DFT results

[HSE12s] VMo3Ga2C2 [P3m1]: density of states within about 0.4 eV of the Fermi level = 0.465 states/eV per atom
[LDA] ordered AlAs0.25Sb0.75(11-20) surface [P3m1], 8.5 Å thick film (remark: doubtful: it includes the strain energy of another functional's geometry): surface energy = 0.65 J/m2
[r2SCAN] CrRu3 [Imm2], Ru_Cr× defect, 36-atom simulation cell: density of states within about 0.4 eV of the Fermi level = 0.922 states/eV per atom
[r2SCAN] Sc2GeO5 [I41/amd]: density = 3.798 g/cm³, mean distance to the nearest neighbour = 1.890 Å, lattice constant a = 5.745 Å, lattice constant c = 12.85 Å, mean distance from Ge to its 4 nearest neighbours = 1.750 Å
[PBEsol] K2AuAgO4(010) surface [Amm2], 4.3 Å thick film: calculated smallest direct gap = 1.405 eV
[HISS] LaScPd2Ga2, (10-10) film, approximately 12 Å thick, with Zn on the outermost Ga sites: work function = 4.13 eV
[PBEsol] Rb2NaZrOF5(100) surface [I4mm], 6.1 Å thick film: surface energy = 0.32 J/m2
[SevenNet-l3i5 (machine-learned potential)] CoPt(001) surface [I4_1/amd], 9.4 Å thick film: surface energy = 2.27 J/m2
[MACE-MPA-0 (machine-learned potential)] TiMnFeAl(110) surface [F-43m], 6.2 Å thick film: surface energy = 2.20 J/m2
[PBEsol] Zr4AuIn3(110) surface [P4/mmm], 8.8 Å thick film: surface energy = 1.48 J/m2
[PBEsol] Mo5Ge3C [P6_3/mcm], W_Mo defect (8-fold site), 1 in every 20 substituted: density of states within about 0.4 eV of the Fermi level = 0.720 states/eV per atom
[r²SCAN+rVV10] V2ZnN(10-10) surface [P6_3/mmc], 12.4 Å thick film: surface energy = 2.90 J/m2
[r2SCAN] W6PCl17 [Imm2], Vac_Cl× defect (site 6 of 8), 24-atom simulation cell: net spin moment of the cell = 1 μB, largest spin moment on one atom = 0.668 μB
[HSE06] LiNbO3-type MgTiO3: mean electron effective mass = 1.70 m_e
[PBEsol] CoVS3 [P2_1/m]: formation energy = -0.83 eV/atom
[GAM] RuPdAs(110) surface [F-43m], 8.1 Å thick film: work function = 4.49 eV